{"formula": "amorphous HfSiO4", "case": "reaction Hf-O + H2 → Hf-H + H-O of one molecule with one Hf-O bond, at one 2.07 Å bond picked as typical, with the attacked Hf bonded to 6 O, and the leaving O to 1 Si and 2 Hf at angles of 100° and 141° to the bond, in the product", "xc": "r2SCAN+rVV10", "remark": "a learned potential made the glass; other bonds change too; the attacked bond doesn't fully break", "Bader atomic charge Q of the attacked hafnium centre [e]": 2.65, "net Bader charge on the departing O [e]": -1.39, "net atomic charge of the molecule's attacking H from Bader analysis [e]": -0.52, "Bader charge on the transferred H atom [e]": 0.65}
{"formula": "a-Hf2Si2O5N2", "case": "reaction Hf-O + HF → Hf-F + H-O of one molecule with one Hf-O bond, molecule-free starting geometry, one bond chosen for a low-lying saddle point: length 2.02 Å, target Hf attached to 6 O, departing O attached to 2 Hf at 104° relative to the bond", "xc": "r2SCAN+rVV10", "remark": "a learned potential made the glass", "Bader atomic charge Q of the attacked hafnium centre [e]": 2.64, "net Bader charge on the departing O [e]": -1.22}